First-principles data

| Compound | Space group | System | Method | Remark | Result |
|---|---|---|---|---|---|
| orthorhombic Hf2 Se1 Zr1 | No. 63 | - | DFT (LDA) | doubtful: it includes the strain energy of another functional's geometry | ΔEf -0.70 eV/atom |
| AgCuGa4 | P4/mmm | - | MACE-MPA-0 (machine-learned potential) | - | bulk modulus B 61 GPa |
| hexagonal Mg1 Rh1 Y1(10-10) slab | No. 189 | film thickness 18.8 Å | DFT-HSE06 | doubtful: it includes the strain energy of another functional's geometry | specific surface energy 1.16 J m⁻² |
| SrMg2InSn | I4mm | (100) surface, 9.3 Å film | HISS | doubtful: it includes the strain energy of another functional's geometry | specific surface energy 0.82 J m⁻² |
| WCr3Al2C2 | P3m1 | (11-20) surface, 7.2 Å film | DFT-PBEsol | doubtful | work function 4.12 eV |
| Sr2PdAg | Fm-3m | (110) surface, 13.2 Å film | rev-vdW-DF2 | doubtful | electronic density of states near the Fermi level (within about 0.2 eV) 0.522 states/eV per atom |
| TaCoNi2 | I-4m2 | (100) surface, 9.1 Å film | DFT-r2SCAN | - | work function 4.47 eV |
| Sr5Mg | R32 | (10-10) surface, 8.1 Å film | DFT-PBEsol | - | electronic density of states near the Fermi level (within about 0.2 eV) 1.160 states/eV per atom |
| Pd3Sb2 | Ibam | (010) surface, 5.4 Å film | DFT-HSE06 | - | theoretical Eg 0.00 eV |
| orthorhombic La1 N2 O1 Ta1 | No. 42 | As_N (6-fold site), 1/16 substitution | DFT-PBEsol | - | substitution energy 3.85 eV |
| tetragonal Po1 S1 Se1 Te1 Zn4 | No. 82 | - | PET-MAD-S 1.6 (machine-learned potential) | - | average volume per atom 25.4 Å3/atom |
| tetragonal Sc1 Zn3 Zr2(101) slab | No. 123 | film thickness 12.4 Å | DFT-HSE06 | - | work function 3.56 eV |